First-principles data

## pristine C54 TiSi$_2$(001), surface Ti atom (bonded to 6 Si, and to N of the adsorbate; 0.1 Å below the adsorbate-free surface's top heavy atom) beside reacted NO (split into N (on Si and Ti) and O (on Si and Ti)), adsorbed at an areal density of 0.64/nm²
r²SCAN+rVV10 results
remark: the thin slab distorts; the surface is metastable, as it has a lower form; other products may be lower
shortest Ti-Si bond distance: 2.53 Å
longest Ti–Si bond: 2.90 Å
distance from surface Ti to the bonded N atom of the adsorbate: 2.31 Å

## bare Rh(111), Ge atom (in GeH; bonded to H, and to 3 Rh of the surface) of reacted GeH4 (split into GeH (on Rh) and 3 × H (on Rh)), coverage 1.01 per nm²
r²SCAN on r²SCAN+rVV10 geometries results
remark: other products may be lower
ground-state QTAIM charge of Ge: 0.70 e
Bader charge on Ge in the core-hole state, including the charge of the hole: 0.40 e
ΔN$_{Bader}$ of the adsorbate (core-hole state minus ground state, overestimates charge transfer): 1.22

## NH2 adsorbed on bare Ge(100), with buckled dimers (p(2×2)), coverage 0.78 per nm², intact
r²SCAN+rVV10 results
remark: this method missed its lab check
adsorbate binding energy E$_b$ (more negative = stronger binding): -2.76 eV

## the reaction CH3C(O)CHC(CH2)O* → CH3CCHC(CH2)O* + O* on Si-terminated NiSi2(111)
rev-vdW-DF2 results
r(C···O) of the scissile bond in the transition structure: 2.03 Å
magnitude of the imaginary frequency at the transition state in the rigid-slab approximation: 315 cm^-1
net charge on the adsorbate at the saddle point (Bader partitioning): -2.78 e
zero-point vibrational energy correction to the forward reaction barrier: -0.09 eV

## dmbd adsorbed on Al-terminated RuAl(100), dmbd: 2,3-dimethylbutadiene
detailed balance with unit sticking on optB88-vdW//rev-vdW-DF2 results
remark: the same calculation in rev-vdW-DF2 missed its lab check on binding energies
log₁₀ of the desorption rate coefficient in s⁻¹ at 200 °C: -3.9
log₁₀ of the desorption rate coefficient in s⁻¹ at 300 °C: -0.1
log₁₀ of the desorption rate coefficient in s⁻¹ at 400 °C: 2.6

## low-density amorphous InGaZnO$_4$ (5.53 g/cm³), O atom (bonded to 2 In, 1 Ga and 1 Zn; 2.61 Å from the defect) at interstitial H (charge -1; as a hydroxyl; nearest metals In at 2.5 Å, In at 2.7 Å, Ga at 2.9 Å, In at 3.0 Å and Ga at 3.0 Å)
HSE06 on r²SCAN geometries results
remark: such values missed their lab check; a learned potential made the glass; it may ionize in a larger cell; metals trap two of the electrons, and in HSE06 such forms are almost never as stable as charge +1; the sign means little, as η is near 1
nuclear quadrupole coupling constant C_Q of ¹⁷O: -2.06 MHz

## reaction NO* → N* + O* on Si-terminated ZrSi2(021) (axes c < a < b)
harmonic transition-state theory on rev-vdW-DF2 results
remark: this method missed its lab check on barriers; the surface itself rearranges; no saddle was found on the path
log10 of the forward rate coefficient in s⁻¹ at 200 °C: 11.0
log10 of the forward rate coefficient in s⁻¹ at 300 °C: 11.4
log10 of the forward rate coefficient in s⁻¹ at 400 °C: 11.7

## single Ru atom on Se-deficient freestanding monolayer 1H-MoSe$_2$, one Se atom removed from the top surface
HSE06+rVV10 on r²SCAN+rVV10 geometries results
remark: the same calculation in r2SCAN+rVV10 missed its lab check
maximum binding energy over all sites, relative to the free atom (positive = bound): 4.75 eV
transition-state energy for penetration relative to the free atom: -1.43 eV
energy of the lowest-energy site referenced to the adatom on the pristine sheet: -2.57 eV
transition-state energy for passing through the sheet, relative to an adatom on the pristine sheet: 0.75 eV

## gas-phase reaction FeCl3 → FeCl2 + Cl
a collision-limit estimate on r²SCAN-D4//PBE0-D3(BJ) results
remark: not checked against measurements
upper limit of log10 k∞ (k∞ in s⁻¹) at 200 °C: -15.7
upper limit of log10 k∞ (k∞ in s⁻¹) at 300 °C: -10.2
upper limit of log10 k∞ (k∞ in s⁻¹) at 400 °C: -6.3

## InP (F-43m) with Se on 3.7% of the P sites (7.3×10²⁰ cm⁻³), periodic array of neutral dopants, at the undoped r2SCAN+rVV10 lattice, no spin-orbit coupling
HSE06 on r²SCAN geometries results
remark: not checked against measurements
electron–dopant scattering potential (rms matrix element × cell volume) for states 0.62 Å⁻¹ apart and 0.83 eV from the band edge: 84 eV Å³

## MoH2(EtCp)2 adsorbed on Mo(110)
detailed balance with unit sticking on RPBE//rev-vdW-DF2 results
remark: the same calculation in rev-vdW-DF2 missed its lab check on binding energies
log₁₀ of the desorption rate coefficient in s⁻¹ at 200 °C: -6.1
log₁₀ of the desorption rate coefficient in s⁻¹ at 300 °C: -1.9
log₁₀ of the desorption rate coefficient in s⁻¹ at 400 °C: 1.1

## surface reaction SiBr$_2$CH$_3$(a) → SiBrCH$_3$(a) + Br(a) on the Si termination of TiSi(210) (unit cell axes b < c < a)
RPBE//rev-vdW-DF2 results
remark: not checked against measurements
ΔE$_r$ (each adsorbed species calculated separately): -0.11 eV

## N1 Ti2 (No. 136), migration of the fluorine interstitial, along [001], the fastest diffusion direction, p(HF) = p(H$_2$) = 1 bar, assuming a dilute solution and no compound formation
r²SCAN+rVV10 + harmonic transition-state theory on rescaled r²SCAN geometries and vibrations results
remark: not checked against measurements; beyond the dilute limit, so only a formal value
base-10 logarithm of the permeability in atoms per meter per second at 100 °C: 18.0

## Co segregated to the coincidence interface between Ru(0001) and Ta-terminated TaN(0001) in the WC structure, interfacial solute density of one atom per 1.01 nm², 16:13 surface cells in coincidence at 13.9°, TaN side strained by 2.2% and 2.2%
RPBE results
remark: the same calculation in r2SCAN missed its lab check; an idealized interface, with no sites tried inside the TaN; the conductor would break within itself first
change in Griffith work of interfacial separation per solute atom (Rice-Wang, negative if embrittling), solute on the TaN fracture surface: -0.06 eV

## TiN(001)/m-HfO$_2$(010)/TiN(001) (+3.7 O/nm²), O atom (bonded to 1 H at 0.97 Å, 1 Ti at 2.05 Å and 1 Hf at 2.06 Å; bonded to the added H; 2.0 Å into the monoclinic HfO2(010) from the electrode's outer plane) at interstitial H (2.2 Å into the monoclinic HfO2(010) from the electrode's outer plane) in a stack
r²SCAN results
remark: one small model of the interface
ground-state QTAIM charge of O: -1.28 e
occupancy gain of the atom carrying the core hole (states within about ±1 eV of E$_F$): 0.00

## Ge–Si bond cleavage in Ge(SiH$_3$)(OH)$_2$-SiH$_3$ (SiGe cluster model) by HF$_2$⁻ and NH$_4$⁺ in aqueous solution, associative route in 1 M pre-associated etchant with 3 extra explicit solvent waters
ωB97M-V/C-PCM//B3LYP-D4 results
remark: this method missed its lab check
relative Gibbs energy of the pre-reactive complex (25 °C, separated reactants as zero): 12.6 kJ mol⁻¹
relative Gibbs energy of TS1 (Ge-F formation, 25 °C, separated reactants taken as zero): 50.8 kJ mol⁻¹
G$_{rel}$ of the 1st intermediate (adduct, T = 25 °C, referenced to separated reactants): 29.6 kJ mol⁻¹
relative free energy of TS2 at 25 °C (Ge-Si cleavage, separated reactants taken as zero): 129.9 kJ mol⁻¹
second-intermediate free energy referenced to the free reactants (bond broken, entering group bonded to the centre, 25 °C): 133.1 kJ mol⁻¹
ΔG‡ for H transfer via TS3 measured from the separated reactants at 25 °C: 130.8 kJ mol⁻¹